Simulation summary

At the PBE0-D3(BJ)/SMD//B3LYP-D4 level, the aqueous cleavage of the Si-O bond of Si(OSiH3)3-OH (a cluster model of SiO2) by NH2OH (by its O) (3 further explicit waters, etchant at 1 mol/L, associative path) (remark: this method missed its lab check) shows a G_rel of the reactant complex (RC) at 25 °C, with the infinitely separated reactants set to zero of 18.1 kJ/mol, a ΔG_TS1 relative to the sum of the isolated reactants (Si–O bond making, T = 25 °C) of 52.3 kJ/mol, a free energy of intermediate 1 (adduct) at 25 °C with respect to the separated reactants of 34.0 kJ/mol, a free energy of intermediate 2 (an adduct) with respect to the isolated reactants at 25 °C of 74.3 kJ/mol, a relative Gibbs energy of TS3 (Si-O scission, 25 °C, separated reactants = 0) of 82.5 kJ/mol and a relative Gibbs energy of the post-reaction complex (25 °C, separated reactants as zero) of 39.8 kJ/mol. At the PBE0-D3(BJ)/SMD//B3LYP-D4 level, the cleavage of the Ge–Si bond by aqueous OH⁻ in the GeHF₂-SiH₃ cluster model of SiGe (3 further explicit waters, etchant at 1 mol/L, associative path) (remark: this method missed its lab check) shows a G_rel of the reactant complex (RC) at 25 °C, with the infinitely separated reactants set to zero of 34.3 kJ/mol, a free energy of intermediate 1 (adduct) at 25 °C with respect to the separated reactants of -42.0 kJ/mol, a Gibbs free energy change at 25 °C from the separated reactants to the second intermediate, with the bond broken and a new group bonded to the central atom of 79.0 kJ/mol and a relative Gibbs energy of the post-reaction complex (25 °C, separated reactants as zero) of -61.6 kJ/mol. At the LC-ωPBE-D3(BJ)/SMD//B3LYP-D4 level, the aqueous cleavage of the Al-O bond of Al(OH)2(H2O)-OAl(OH)2(H2O) (a cluster model of Al2O3) by water (helped by NH3) (3 further explicit waters, etchant at 1 mol/L, hydrolysis) (remark: this method missed its lab check; includes the metal's uptake of water; the metal may hold too few waters; forms with a further bridge, which can be much lower, were left out) shows a G_rel of the reactant complex (RC) at 25 °C, with the infinitely separated reactants set to zero of -37.1 kJ/mol, a free energy barrier to Al–O bond breaking measured from the isolated reactants at 25 °C of 3.4 kJ/mol and a relative Gibbs energy of the post-reaction complex (25 °C, separated reactants as zero) of -19.1 kJ/mol. At the ωB97M-V/C-PCM//B3LYP-D4 level, the aqueous cleavage of the Si-O bond of SiF3-OSi(OH)3 (a cluster model of SiO2) by water (helped by NH4⁺) (3 further explicit waters, etchant at 1 mol/L, associative path) (remark: this method missed its lab check) shows a G_rel of the reactant complex (RC) at 25 °C, with the infinitely separated reactants set to zero of 21.2 kJ/mol, a ΔG_TS1 relative to the sum of the isolated reactants (Si–O bond making, T = 25 °C) of 33.4 kJ/mol, a free energy of intermediate 1 (adduct) at 25 °C with respect to the separated reactants of 24.9 kJ/mol, a free energy of the hydrogen-transfer transition state TS2 with respect to the isolated reactants at 25 °C of 33.1 kJ/mol, a free energy of intermediate 2 (an adduct) with respect to the isolated reactants at 25 °C of 24.2 kJ/mol and a ΔG(separated reactants → H-transfer TS3) at 25 °C of 43.7 kJ/mol. At the ωB97M-V/C-PCM//B3LYP-D4 level, the aqueous cleavage of the Al-N bond of [Al(OH)3-NH2]⁻ (a cluster model of AlN in an alkali) by H2O2 (keeping its O-O bond) (3 further explicit waters, etchant at 1 mol/L, a path on which the metal first binds the new group) (remark: this method missed its lab check; includes the metal's uptake of water; the metal may hold too few waters) shows a G_rel of the reactant complex (RC) at 25 °C, with the infinitely separated reactants set to zero of -57.4 kJ/mol, a ΔG_TS1 relative to the sum of the isolated reactants (Al–O bond making, T = 25 °C) of -14.3 kJ/mol, a ΔG(INT) relative to isolated reactants (bond unbroken, new metal-bound group other than H₂O, T = 25 °C) of -60.7 kJ/mol, a Gibbs energy of the Al–N cleavage transition state (TS2) at 25 °C measured from the reactants at infinite separation of -55.4 kJ/mol and a relative Gibbs energy of the post-reaction complex (25 °C, separated reactants as zero) of -72.0 kJ/mol. According to ωB97M-V/SMD//B3LYP-D4, the cleavage of the Si–O bond by aqueous H₂PO₄⁻ in the Si(OH)₃-OSi(OH)₃ cluster model of SiO₂ (3 further explicit waters, etchant at 1 mol/L, associative path) (remark: this method missed its lab check) has a G_rel of the reactant complex (RC) at 25 °C, with the infinitely separated reactants set to zero of -10.4 kJ/mol, a ΔG_TS1 relative to the sum of the isolated reactants (Si–O bond making, T = 25 °C) of 41.0 kJ/mol, a G_rel of the intermediate (adduct, 25 °C, separated reactants as reference) of 31.9 kJ/mol, a free energy of the second transition state (Si–O bond breaking and hydrogen transfer) with respect to the isolated reactants at 25 °C of 55.5 kJ/mol and a relative Gibbs energy of the post-reaction complex (25 °C, separated reactants as zero) of -2.1 kJ/mol. At the ωB97M-V/C-PCM//B3LYP-D4 level, the aqueous cleavage of the Si-N bond of Si(NHSiH3)(OSiH3)(OH)-NHSiH3 (a cluster model of silicon oxynitride) by acid hydrolysis with H3O⁺ (3 further explicit waters, etchant at 1 mol/L, associative path) (remark: this method missed its lab check) shows a G_rel of the reactant complex (RC) at 25 °C, with the infinitely separated reactants set to zero of 20.8 kJ/mol, a ΔG_TS1 relative to the sum of the isolated reactants (Si–O bond making, T = 25 °C) of 40.9 kJ/mol, a free energy of intermediate 1 (adduct) at 25 °C with respect to the separated reactants of 30.1 kJ/mol, a free energy of intermediate 2 (an adduct) with respect to the isolated reactants at 25 °C of 52.3 kJ/mol, a Gibbs free energy of the third intermediate (adduct) relative to the separated reactants at 25 °C of 0.0 kJ/mol and a relative Gibbs energy of TS4 (Si-N bond breaking, 25 °C, separated reactants set to zero) of 16.9 kJ/mol. According to ωB97M-V/SMD//B3LYP-D4, the aqueous cleavage of the Sn-O bond of Sn(OH)3-OSn(OH)3 (a cluster model of SnO2) by water (helped by NH3) (3 further explicit waters, etchant at 1 mol/L, hydrolysis) (remark: this method missed its lab check; includes the metal's uptake of water; the metal may hold too few waters; forms with a further bridge, which can be much lower, were left out) has a G_rel of the reactant complex (RC) at 25 °C, with the infinitely separated reactants set to zero of -99.9 kJ/mol, a free energy barrier to Sn–O bond breaking measured from the isolated reactants at 25 °C of -58.7 kJ/mol and a relative Gibbs energy of the post-reaction complex (25 °C, separated reactants as zero) of -61.6 kJ/mol. According to ωB97M-V/SMD//B3LYP-D4, the aqueous cleavage of the In-Sb bond of InCl2(H2O)-SbH2 (a cluster model of InSb) by H3PO4 (3 further explicit waters, etchant at 1 mol/L, a path on which the metal first binds the new group) (remark: this method missed its lab check; includes the metal's uptake of water; the metal may hold too few waters) has a G_rel of the reactant complex (RC) at 25 °C, with the infinitely separated reactants set to zero of 17.9 kJ/mol, a ΔG_TS1 relative to the sum of the isolated reactants (In–O bond making, T = 25 °C) of 19.4 kJ/mol, a ΔG for forming the first intermediate, with the bond unbroken and a new non-water ligand on the metal, from the separate reactants at 25 °C of -6.6 kJ/mol, a G(TS2, 2 H transfers) − G(separated reactants) at 25 °C of 93.4 kJ/mol, a free energy of intermediate 2, with the bond unbroken and a new non-aqua ligand on the metal centre, relative to the isolated reactants at 25 °C of 29.9 kJ/mol and a relative Gibbs energy of TS3 (In-Sb scission, 25 °C, separated reactants = 0) of 41.9 kJ/mol. At the ωB97M-V/SMD//B3LYP-D4 level, the cleavage of the Si-N bond in Si(NHSiH₃)₂F-NHSiH₃ (a Si3N4 model cluster) by aqueous F⁻ (3 further explicit waters, etchant at 1 mol/L, associative path) (remark: this method missed its lab check) shows a G_rel of the reactant complex (RC) at 25 °C, with the infinitely separated reactants set to zero of 23.5 kJ/mol, an activation free energy ΔG‡ from the isolated reactants to TS1 at 25 °C (H transfer with formation of the Si-O bond) of 65.4 kJ/mol, a free energy of intermediate 1 (adduct) at 25 °C with respect to the separated reactants of 40.4 kJ/mol, a G(TS2, 2 H transfers) − G(separated reactants) at 25 °C of 72.5 kJ/mol, a free energy of intermediate 2 (an adduct) with respect to the isolated reactants at 25 °C of 32.5 kJ/mol and a G(TS3, Si-F forming) − G(separated reactants) at 25 °C of 76.5 kJ/mol. At the ωB97M-V/SMD//B3LYP-D4 level, Si-Si bond oxidation by peracetic acid in water (Si cluster model SiH(SiH₃)(OH)-SiH₃) (3 further explicit waters, etchant at 1 mol/L, multistep oxidation) (remark: this method missed its lab check) shows a G_rel of the reactant complex (RC) at 25 °C, with the infinitely separated reactants set to zero of 18.2 kJ/mol, a G_rel of the intermediate (adduct, 25 °C, separated reactants as reference) of 71.0 kJ/mol, a Gibbs free energy of TS2 (Si–O bond formation, Si–Si and O–O bond cleavage) relative to the separated reactants at 25 °C of 84.4 kJ/mol and a relative Gibbs energy of the post-reaction complex (25 °C, separated reactants as zero) of -514.0 kJ/mol. According to LC-ωPBE-D3(BJ)/SMD//B3LYP-D4, aqueous acid attack by H₃O⁺ on cluster-modeled SiO₂ (Si(OH)₃-OSi(OH)F₂) with hydrolytic Si-O bond rupture (3 further explicit waters, etchant at 1 mol/L, associative path) (remark: this method missed its lab check; probably too high, as the hydronium must stay beside the bond) has a G_rel of the reactant complex (RC) at 25 °C, with the infinitely separated reactants set to zero of 26.6 kJ/mol, a free energy of intermediate 1 (adduct) at 25 °C with respect to the separated reactants of 70.2 kJ/mol, a free energy of intermediate 2 (an adduct) with respect to the isolated reactants at 25 °C of 87.7 kJ/mol and a relative Gibbs energy of the post-reaction complex (25 °C, separated reactants as zero) of 46.6 kJ/mol.